First-principles data

Formula, Space group, System, Method, Result
V2TiMoO8, Immm, "P substituting for O (next to 1 Mo, 1 Ti and 1 V), 1 in 24", r²SCAN, electronic density of states near the Fermi level (within about 0.4 eV) 0.274 states/eV per atom; total spin magnetic moment of the cell 11 Bohr magnetons; highest spin moment of any atom 1.588 Bohr magnetons
Pd2Si, P-62m, "Al substituting for Pd (11-fold site), 8.33% Al", AM05, electronic density of states near the Fermi level (within about 0.4 eV) 0.240 states/eV per atom